Computed values

formula; space group; functional; remark; result
MgTaON; P6_3mc, hexagonal; r2SCAN; -; volume 10.1 Å³ per atom
GeSi4H2 (10-11) surface; P3m1, trigonal; r2SCAN+D4; may be polar; surface energy 1.25 J/m²